Simulation summary

At the r²SCAN molecular dynamics level, one impact of a neutral 25 eV Ar atom on fluorinated monoclinic HfO2(-111), with 18.3 F per nm², after 4.6 exchanges per nm² of O for 2 F (incident along the normal, aimed at a point 0.1 Å from the highest Hf atom, on a line that passes 1.35 Å from F 1.2 Å above the top and 1.67 Å from F 1.0 Å above the top, slab at 0 K, depths below the host's highest atom, negative above it) (remark: the total energy wasn't well conserved; one trajectory, not a mean) shows a slab kinetic energy at 42.8 fs of 11.97 eV, a slab kinetic energy at 53.2 fs of 9.47 eV, a slab kinetic energy at 64 fs of 8.31 eV, a slab kinetic energy at 74.9 fs of 9.06 eV, a slab kinetic energy at 115.3 fs of 8.89 eV and a slab kinetic energy at 407.6 fs of 6.02 eV.
According to r²SCAN molecular dynamics, one impact of a neutral 25 eV Ar atom on Si(111) fully capped with H on top Si sites, 7.8 nm⁻² of which have been exchanged for Cl (normal incidence, impact parameter 1.72 Å to Cl (2.1 Å above the top) and 1.72 Å to Si (at the top), slab at 0 K, depths below the host's highest atom, negative above it) (remark: one trajectory, not a mean) has a slab kinetic energy at 32.9 fs of 3.88 eV, a slab kinetic energy at 40.5 fs of 6.04 eV, a slab kinetic energy at 79.9 fs of 4.11 eV, a slab kinetic energy at 196.3 fs of 6.81 eV, a slab kinetic energy at 361.3 fs of 6.36 eV and a slab kinetic energy at 529.3 fs of 4.93 eV.
According to r²SCAN molecular dynamics, one impact of a neutral 25 eV Ar atom on bare Al(100) slab (normal incidence, impact parameters 1.06 and 1.96 Å to two top-layer Al atoms, slab at 0 K, depth measured from the topmost host atom, positive inward) (remark: one trajectory, not a mean) has a slab kinetic energy at 1.2 fs of 0.00 eV, a slab kinetic energy at 7.1 fs of 0.00 eV, a slab kinetic energy at 13 fs of 0.00 eV, a slab kinetic energy at 19.1 fs of 0.07 eV, a slab kinetic energy at 25.8 fs of 1.52 eV and a slab kinetic energy at 27.3 fs of 2.67 eV.
At the r²SCAN molecular dynamics level, one impact of a neutral 15 eV Ar atom on single layer of WS2 (normally incident on a substrate at 0 K, aimed 0.1 Å off the center of the widest hollow among the outermost atoms, along a line 1.73 and 1.87 Å from two top-layer sulfur atoms, depths from the outermost substrate atom, negative on the vacuum side) (remark: one trajectory, not a mean) shows a slab kinetic energy at 72.1 fs of 3.65 eV, a slab kinetic energy at 86 fs of 2.50 eV, a slab kinetic energy at 96.9 fs of 2.92 eV, a slab kinetic energy at 107.2 fs of 2.57 eV and a slab kinetic energy at 151.4 fs of 3.72 eV.